DFT results

Ta segregated at the Σ3 (111)[1-10] symmetric tilt grain boundary in fcc Cu, replacing Cu at the grain-boundary plane, solute density 1/0.66 nm⁻² by DFT-r2SCAN (remark: this method missed its lab check) → segregation energy relative to a substitutional site in bulk Cu (negative = favorable segregation) 0.05 eV